r2SCAN with spin–orbit coupling + Boltzmann transport with a constant relaxation time gives V2IrB2 (Pnnm) (r²SCAN meta-GGA geometry, axes labelled b, a, c from longest to shortest) (remark: the same calculation in r2SCAN missed its lab check on Hall coefficients for a constant mean free path; a component's sign depends on the scattering that is assumed; so anisotropic that a polycrystal's value can lie far from the mean) an ordinary weak-field Hall coefficient at 295 K (negative if electron-like) (field along a) of -1.47 ×10⁻¹⁰ m³/C, an ordinary weak-field Hall coefficient at 295 K (negative if electron-like) (field along b) of 0.324 ×10⁻¹⁰ m³/C, an ordinary weak-field Hall coefficient at 295 K (negative if electron-like) (field along c) of -0.620 ×10⁻¹⁰ m³/C and an ordinary weak-field Hall coefficient at 295 K (negative if electron-like) (averaged over directions) of -0.588 ×10⁻¹⁰ m³/C.